{"compound": "Cr1 O12 P4", "space_group": "C2/c", "method": "r2SCAN+U", "electric field gradient (EFG) Vzz at chromium nuclei [×10²¹ V/m²]": 4.76, "Cr-site field-gradient asymmetry parameter": 0.74, "absolute value of the nuclear quadrupole coupling constant of chromium [MHz]": 17.3, "highest Cr NQR frequency [MHz]": 9.40}
{"compound": "Y2Ru5ZnB2", "space_group": "P4/mbm", "method": "DFT-r2SCAN", "electric field gradient (EFG) Vzz at yttrium nuclei [×10²¹ V/m²]": 10.7, "Y-site field-gradient asymmetry parameter": 0.55, "electric field gradient (EFG) Vzz at zinc nuclei [×10²¹ V/m²]": 0.75, "Zn-site field-gradient asymmetry parameter": 0.00, "absolute value of the nuclear quadrupole coupling constant of zinc [MHz]": 2.21, "highest Zn NQR frequency [MHz]": 0.663}
{"compound": "Ca1 Ge2 Rh1 Y1", "space_group": "C2/m", "method": "DFT-r2SCAN", "electric field gradient (EFG) Vzz at calcium nuclei [×10²¹ V/m²]": -1.35, "Ca-site field-gradient asymmetry parameter": 0.28, "absolute value of the nuclear quadrupole coupling constant of calcium [MHz]": 1.33, "highest Ca NQR frequency [MHz]": 0.283, "electric field gradient (EFG) Vzz at yttrium nuclei [×10²¹ V/m²]": 0.62, "Y-site field-gradient asymmetry parameter": 0.28}
{"compound": "Cl1 Cu6 O8 Sc1", "space_group": "Fm-3m", "method": "DFT-r2SCAN", "electric field gradient (EFG) Vzz at copper nuclei [×10²¹ V/m²]": -6.21, "Cu-site field-gradient asymmetry parameter": 0.05, "absolute value of the nuclear quadrupole coupling constant of copper [MHz]": 33.0, "highest Cu NQR frequency [MHz]": 16.5, "electric field gradient (EFG) Vzz at scandium nuclei [×10²¹ V/m²]": 0.63, "Sc-site field-gradient asymmetry parameter": 0.05}
{"compound": "C28H32N2O4S4", "space_group": "P-1", "method": "r2SCAN+rVV10", "electric field gradient (EFG) Vzz at nitrogen nuclei [×10²¹ V/m²]": -12.2, "N-site field-gradient asymmetry parameter": 0.12, "absolute value of the nuclear quadrupole coupling constant of nitrogen [MHz]": 6.03, "highest N NQR frequency [MHz]": 4.70}
{"compound": "Br8 Mg1 Tl2", "space_group": "C2/c", "method": "r2SCAN+rVV10", "electric field gradient (EFG) Vzz at thallium nuclei [×10²¹ V/m²]": -15.9, "Tl-site field-gradient asymmetry parameter": 0.91, "electric field gradient (EFG) Vzz at magnesium nuclei [×10²¹ V/m²]": -0.31, "Mg-site field-gradient asymmetry parameter": 0.24, "absolute value of the nuclear quadrupole coupling constant of magnesium [MHz]": 1.48, "highest Mg NQR frequency [MHz]": 0.440}
{"compound": "Li1 O3 Ta1", "space_group": "Pnma", "method": "DFT-r2SCAN", "electric field gradient (EFG) Vzz at lithium nuclei [×10²¹ V/m²]": 0.146, "Li-site field-gradient asymmetry parameter": 0.91, "absolute value of the nuclear quadrupole coupling constant of lithium [MHz]": 0.141, "highest Li NQR frequency [MHz]": 0.080, "electric field gradient (EFG) Vzz at tantalum nuclei [×10²¹ V/m²]": 3.14, "Ta-site field-gradient asymmetry parameter": 0.54}
{"compound": "Ta6NiRu5", "space_group": "Immm", "method": "DFT-r2SCAN", "electric field gradient (EFG) Vzz at nickel nuclei [×10²¹ V/m²]": -0.50, "Ni-site field-gradient asymmetry parameter": 0.40, "absolute value of the nuclear quadrupole coupling constant of nickel [MHz]": 1.96, "highest Ni NQR frequency [MHz]": 1.00}
{"compound": "F8 Na2 Tl1 Y1", "space_group": "Pmmm", "method": "DFT-r2SCAN", "electric field gradient (EFG) Vzz at yttrium nuclei [×10²¹ V/m²]": 2.14, "Y-site field-gradient asymmetry parameter": 0.23}
{"compound": "TiTa3Nb4", "space_group": "P4/mmm", "method": "DFT-r2SCAN", "electric field gradient (EFG) Vzz at titanium nuclei [×10²¹ V/m²]": 0.35, "Ti-site field-gradient asymmetry parameter": 0.00, "absolute value of the nuclear quadrupole coupling constant of titanium [MHz]": 2.08, "highest Ti NQR frequency [MHz]": 0.446, "electric field gradient (EFG) Vzz at niobium nuclei [×10²¹ V/m²]": 2.22, "Nb-site field-gradient asymmetry parameter": 0.96}
{"compound": "BaMgCrF7", "space_group": "P21/c", "method": "r2SCAN+U", "electric field gradient (EFG) Vzz at barium nuclei [×10²¹ V/m²]": 5.10, "Ba-site field-gradient asymmetry parameter": 0.82, "absolute value of the nuclear quadrupole coupling constant of barium [MHz]": 29.1, "highest Ba NQR frequency [MHz]": 16.1, "electric field gradient (EFG) Vzz at magnesium nuclei [×10²¹ V/m²]": -1.30, "Mg-site field-gradient asymmetry parameter": 0.13}
{"compound": "Ge1 Pb1 S3", "space_group": "P2_1/c", "method": "r2SCAN+rVV10", "electric field gradient (EFG) Vzz at lead nuclei [×10²¹ V/m²]": -15.7, "Pb-site field-gradient asymmetry parameter": 0.54, "electric field gradient (EFG) Vzz at germanium nuclei [×10²¹ V/m²]": 4.62, "Ge-site field-gradient asymmetry parameter": 0.89, "absolute value of the nuclear quadrupole coupling constant of germanium [MHz]": 21.9, "highest Ge NQR frequency [MHz]": 3.41}